RuCp adsorbed on Ru(0001) precovered with 3.9 O per nm² (slab area 1.02 × 10⁻¹⁴ cm² per cell) was studied in optB88-vdW//rev-vdW-DF2 (remark: the same calculation in rev-vdW-DF2 missed its lab check on clean surfaces), where its formation energy (against Ru(s), CH4(g) and H2(g)) equals 5.42 eV and its change in adsorption energy from the clean surface (positive if weaker) equals 0.54 eV.